First-principles data

Formula, Space group, System, Method, Remark, Result
hexagonal BN, -, uniaxial strain ε = -1.5% along [1-100], rev-vdW-DF2, -, E_strain 5.411 meV per atom; uniaxial stress (tension positive) -12.78 GPa
TlInS2-II, -, "[0001], [11-20] shear strain component = +4.5%", MACE-MPA-0 (machine-learned potential), -, E_strain 2.957 meV per atom; shear component of the stress tensor 0.858 GPa
T2-V5B2Si, -, "uniaxially strained by +3% along [110], zero transverse strain", MACE-MPA-0 (machine-learned potential), -, E_strain 12.67 meV per atom; uniaxial stress (tension positive) 11.62 GPa
tetragonal Ba2BiTaO6, "I4/m, tetragonal", "uniaxially strained by +2.4% along [001], zero transverse strain", PET-OMAD-S (machine-learned potential), -, E_strain 6.824 meV per atom; uniaxial stress (tension positive) 5.596 GPa
Hf2Zr3N5, R-3m, "+1% uniaxial strain along [010], other dimensions held", PET-OMAD-S (machine-learned potential), -, E_strain 1.544 meV per atom; uniaxial stress (tension positive) 4.190 GPa
trigonal In2Ag4Cl5Br, "P3m1, trigonal", +2% isotropic strain within the (10-10) plane, SevenNet-0 (machine-learned potential), -, E_strain 1.497 meV per atom; mean in-plane stress σ_∥ (positive = tensile) 0.384 GPa
orthorhombic GeSiO4, "Cmmm, orthorhombic", "uniaxially strained by +3% along [010], zero transverse strain", PET-OMat-S (machine-learned potential), -, E_strain 10.43 meV per atom; uniaxial stress (tension positive) 12.00 GPa
orthorhombic Ti3VSi8, "Amm2, orthorhombic", -0.8% isotropic strain within the (001) plane, PET-OMat-S (machine-learned potential), -, E_strain 1.799 meV per atom; mean in-plane stress σ_∥ (positive = tensile) -2.633 GPa
CuPt-ordered GaAlAs2, -, +1% isotropic strain within the (0001) plane, GFN1-xTB (tight binding), -, E_strain 1.696 meV per atom; mean in-plane stress σ_∥ (positive = tensile) 1.171 GPa
rhombohedral ZrGe2N4, "R3m, rhombohedral", uniaxial strain ε = +3% along [0001], DFT (PBEsol), -, E_strain 5.492 meV per atom; uniaxial stress (tension positive) 5.028 GPa
monoclinic In2Al8P5Sb5, "Cm, monoclinic", uniaxial strain ε = +3% along [010], PET-OMAD-S (machine-learned potential), -, E_strain 4.944 meV per atom; uniaxial stress (tension positive) 2.123 GPa
tetragonal Na2ScBiSb, "P4/nmm, tetragonal", +2.4% isotropic strain within the (001) plane, PET-OMat-S (machine-learned potential), -, E_strain 10.56 meV per atom; mean in-plane stress σ_∥ (positive = tensile) 2.039 GPa
rhombohedral SnGe3Si12, "R3m, rhombohedral", "(0001) plane strained biaxially by +1.5%, remaining dimensions unchanged", r2SCAN meta-GGA, -, E_strain 6.324 meV per atom; mean in-plane stress σ_∥ (positive = tensile) 3.123 GPa
Sr2HfRuO6, P4/mmm, -3% biaxial strain in the (110) plane, SevenNet-l3i5 (machine-learned potential), -, E_strain 28.30 meV per atom; mean in-plane stress σ_∥ (positive = tensile) -11.96 GPa
beta-MoGe2, "I4/mmm, tetragonal", -1% isotropic strain within the (001) plane, PET-MAD-S 1.6 (machine-learned potential), -, E_strain 3.569 meV per atom; mean in-plane stress σ_∥ (positive = tensile) -3.833 GPa
orthorhombic SnGeS3Se, "Ima2, orthorhombic", "(001) plane strained biaxially by +3%, remaining dimensions unchanged", r2SCAN meta-GGA, -, E_strain 13.06 meV per atom; mean in-plane stress σ_∥ (positive = tensile) 3.025 GPa
rhombohedral Zn2STe, "R3m, rhombohedral", -1.6% isotropic strain within the (0001) plane, PET-OMAD-S (machine-learned potential), -, E_strain 4.464 meV per atom; mean in-plane stress σ_∥ (positive = tensile) -1.923 GPa
rhombohedral PbCdTe2, "R-3m, rhombohedral", +0.75% isotropic strain within the (0001) plane, PET-OMat-S (machine-learned potential), -, E_strain 0.742 meV per atom; mean in-plane stress σ_∥ (positive = tensile) 0.450 GPa
rhombohedral AsMn2SbO6, "R3m, rhombohedral", -3% isotropic strain within the (0001) plane, DFT (PBE), doubtful, E_strain 18.66 meV per atom
PtO2, -, "sheet, -1.6% biaxial strain in its plane", PW91, -, E_strain 8.242 meV per atom; avg. in-plane σ_2D (tension > 0) -2.886 N/m
rhombohedral Ge3Si3N8, "R3, rhombohedral", +1.5% isotropic strain within the (0001) plane, DFT (PBE), -, E_strain 7.289 meV per atom; mean in-plane stress σ_∥ (positive = tensile) 7.212 GPa
TiCo6Ge6, P6/mmm, -4.5% biaxial strain in the (0001) plane, DFT (PBEsol), doubtful, E_strain 68.89 meV per atom
trigonal ZrSiC2, "P3m1, trigonal", +2% isotropic strain within the (0001) plane, DFT-LDA, -, E_strain 10.10 meV per atom; mean in-plane stress σ_∥ (positive = tensile) 6.103 GPa
beta-Ge3N4, "P63/m, hexagonal", +1% isotropic strain within the (0001) plane, r²SCAN+D3(BJ), -, E_strain 3.346 meV per atom; mean in-plane stress σ_∥ (positive = tensile) 4.343 GPa